Simulation summary

When a single Ga adatom on bare InP(110) is calculated with transition-state theory on r²SCAN+rVV10 (remark: this method missed its lab check on barriers), the hop frequency per pathway in the second easiest direction at 25 °C is 120000 s⁻¹, the hop frequency per pathway in the second easiest direction at 100 °C is 3.4e+06 s⁻¹, the hop frequency per pathway in the second easiest direction at 250 °C is 1.5e+08 s⁻¹ and the hop frequency per pathway in the second easiest direction at 400 °C is 1.2e+09 s⁻¹.
When a single O adatom on bare wurtzite ZnO(10-10) is calculated with transition-state theory on PBEsol with r²SCAN+rVV10's prefactor (remark: the same calculation in r2SCAN+rVV10 missed its lab check on barriers; the search for paths was incomplete; a saddle lies slightly off the traced path; assumes that the spin changes freely along the path), the hop frequency per pathway in the second easiest direction at 25 °C is 0.42 s⁻¹, the hop frequency per pathway in the second easiest direction at 100 °C is 270 s⁻¹, the hop frequency per pathway in the second easiest direction at 250 °C is 450000 s⁻¹ and the hop frequency per pathway in the second easiest direction at 400 °C is 2.8e+07 s⁻¹.
When an isolated sodium atom adsorbed on pristine monoclinic ZrO₂(1̄11) is calculated with transition-state theory on r²SCAN+rVV10 (remark: this method missed its lab check on barriers), the hop frequency per pathway in the second easiest direction at 25 °C is 430 s⁻¹, the hop frequency per pathway in the second easiest direction at 100 °C is 58000 s⁻¹, the hop frequency per pathway in the second easiest direction at 250 °C is 1.6e+07 s⁻¹ and the hop frequency per pathway in the second easiest direction at 400 °C is 3.5e+08 s⁻¹.
When a single Zn adatom on uncoated AlN(101̄0) is calculated with transition-state theory on rev-vdW-DF2 with r²SCAN+rVV10's prefactor (remark: the same calculation in r2SCAN+rVV10 missed its lab check on barriers), the hop frequency per pathway in the second easiest direction at 25 °C is 3300 s⁻¹, the hop frequency per pathway in the second easiest direction at 100 °C is 320000 s⁻¹, the hop frequency per pathway in the second easiest direction at 250 °C is 5.9e+07 s⁻¹ and the hop frequency per pathway in the second easiest direction at 400 °C is 1.1e+09 s⁻¹.
When Ga/NiSi(010) (single adatom, clean surface, Pnma setting with b shortest) is calculated with transition-state theory on rev-vdW-DF2 with r²SCAN+rVV10's prefactor (remark: the same calculation in r2SCAN+rVV10 missed its lab check on barriers; probably depends on the cell's size; the thin slab distorts; the surface is metastable, as it has a lower form), the hop frequency per pathway in the second easiest direction at 25 °C is 0.42 s⁻¹, the hop frequency per pathway in the second easiest direction at 100 °C is 180 s⁻¹, the hop frequency per pathway in the second easiest direction at 250 °C is 190000 s⁻¹ and the hop frequency per pathway in the second easiest direction at 400 °C is 9e+06 s⁻¹.
We ran transition-state theory on r²SCAN+rVV10 on Mo on Ru(0001)-supported pseudomorphic bilayer W (one adatom) (remark: not checked against measurements; the search for paths was incomplete; probably depends on the cell's size; the added element's arrangement is assumed; the prefactor is assumed, and may be tenfold off) and found that its hop frequency per pathway in the second easiest direction at 25 °C is 1.8e+08 s⁻¹, its hop frequency per pathway in the second easiest direction at 100 °C is 1.9e+09 s⁻¹, its hop frequency per pathway in the second easiest direction at 250 °C is 2.9e+10 s⁻¹ and its hop frequency per pathway in the second easiest direction at 400 °C is 1.4e+11 s⁻¹.
When a single Al adatom on 1.5% biaxially tensile-strained Cu(110) is calculated with transition-state theory on r²SCAN+rVV10 (remark: not checked against measurements), the hop frequency per pathway in the second easiest direction at 25 °C is 4.4e-07 s⁻¹, the hop frequency per pathway in the second easiest direction at 100 °C is 0.0031 s⁻¹, the hop frequency per pathway in the second easiest direction at 250 °C is 73 s⁻¹ and the hop frequency per pathway in the second easiest direction at 400 °C is 20000 s⁻¹.
When a single Rh adatom on uncoated GaAs(110) is calculated with transition-state theory on HSE06//r²SCAN+rVV10 with r²SCAN+rVV10's prefactor (remark: the same calculation in r2SCAN+rVV10 missed its lab check on barriers; it lies within the top layers, so is no ordinary adatom; the saddle lies beneath the surface), the hop frequency per pathway in the second easiest direction at 25 °C is 1.1e-10 s⁻¹, the hop frequency per pathway in the second easiest direction at 100 °C is 3.2e-06 s⁻¹, the hop frequency per pathway in the second easiest direction at 250 °C is 0.38 s⁻¹ and the hop frequency per pathway in the second easiest direction at 400 °C is 250 s⁻¹.
We ran transition-state theory on r²SCAN+rVV10 on Mg/Mo(211) (single adatom) (remark: this method missed its lab check on barriers; the slab's magnetism may be an artefact) and found that its hop frequency per pathway in the second easiest direction at 25 °C is 5.7e-08 s⁻¹, its hop frequency per pathway in the second easiest direction at 100 °C is 0.00064 s⁻¹, its hop frequency per pathway in the second easiest direction at 250 °C is 27 s⁻¹ and its hop frequency per pathway in the second easiest direction at 400 °C is 9800 s⁻¹.
When Sb/Rh(110) (single adatom) is calculated with transition-state theory on PBEsol (remark: the same calculation in r2SCAN+rVV10 missed its lab check on barriers), the hop frequency per pathway in the second easiest direction at 25 °C is 2.5e-14 s⁻¹, the hop frequency per pathway in the second easiest direction at 100 °C is 4e-09 s⁻¹, the hop frequency per pathway in the second easiest direction at 250 °C is 0.0033 s⁻¹ and the hop frequency per pathway in the second easiest direction at 400 °C is 6.4 s⁻¹.
We ran transition-state theory on r²SCAN+rVV10 on a single Sn adatom on uncoated GaN(101̄0) (remark: this method missed its lab check on barriers; the program warned about an electronic state) and found that its hop frequency per pathway in the second easiest direction at 25 °C is 6.2e-12 s⁻¹, its hop frequency per pathway in the second easiest direction at 100 °C is 3.5e-07 s⁻¹, its hop frequency per pathway in the second easiest direction at 250 °C is 0.092 s⁻¹ and its hop frequency per pathway in the second easiest direction at 400 °C is 93 s⁻¹.
When a single Al adatom on Si(100)-(2×1), with one OH and one H on each dimer, and every OH on the same side of the row is calculated with transition-state theory on rev-vdW-DF2 with r²SCAN+rVV10's prefactor (remark: the same calculation in r2SCAN+rVV10 missed its lab check on barriers; the adatom is only metastable, as it can react with the surface), the hop frequency per pathway in the second easiest direction at 25 °C is 0.39 s⁻¹, the hop frequency per pathway in the second easiest direction at 100 °C is 190 s⁻¹, the hop frequency per pathway in the second easiest direction at 250 °C is 240000 s⁻¹ and the hop frequency per pathway in the second easiest direction at 400 °C is 1.2e+07 s⁻¹.